Formula	Case	Method	Remark	Result
splitting of an adsorbed H₂ molecule into 2 H adatoms on I-precovered Ru(0001), I coverage 5.9 nm⁻²	in-plane cell area 1.02 nm²	RPBE//rev-vdW-DF2	-	activation energy (Ea) relative to the adsorbed reactant state 0.10 eV; ETS − E(separately adsorbed products) 0.29 eV; transition-state energy relative to the gas-phase reactant -0.09 eV; coverage-induced shift of the transition-state energy from its clean-surface value, both relative to the gas phase 0.15 eV
reaction CH2OH* → CH2* + OH* on Si/Ti-terminated C54-TiSi2(131) (axes a < b < c)	-	rev-vdW-DF2	this method missed its lab check	activation energy (Ea) relative to the adsorbed reactant state 0.43 eV
the reaction SiClI3* → SiClI2* + I* on Ni/Si-terminated NiSi(111)	-	rev-vdW-DF2	this method missed its lab check; the saddle is mainly another motion than the bond's breaking	activation energy (Ea) relative to the adsorbed reactant state 0.09 eV; transition-state energy relative to the gas-phase reactant -0.68 eV
the reaction CH3NH* → CH3* + NH* on Ni(111)	-	RPBE//rev-vdW-DF2	-	activation energy (Ea) relative to the adsorbed reactant state 1.30 eV